| formula | symmetry | case | theory | result |
|---|---|---|---|---|
| Al₅Sc₃O₁₂ | Ia3̄d | element: Sc | a learned potential, harmonic, on a structure that the potential relaxed and DFT didn't | wavenumber of the lowest-lying q = 0 optical phonon computed with an ML potential (negative for an unstable mode) 142 cm⁻¹; maximum phonon frequency at Γ from a machine-learned interatomic potential (no NAC) 941 cm⁻¹; lowest phonon frequency at cell-doubling wavevectors from a machine-learning potential (negative if imaginary) 138 cm⁻¹; imaginary soft-mode frequency from an ML potential (most negative value, 0 if none) 0 cm⁻¹; maximum phonon frequency (machine-learning potential) 941 cm⁻¹; average phonon frequency from a machine-learning interatomic potential 461 cm⁻¹ |
| Sr7LaTi8O24 | Pm-3m | no spin | r²SCAN | average volume per atom 12.0 Å³/atom |
| Sc₃Te(131) surface | Cmcm | - | GGA-PBEsol | work function Φ 3.35 eV |
| Ga₃PdZr₂(001) surface | Cm | - | RPBE | adsorption energy of intact N₂ (RPBE) -0.42 eV |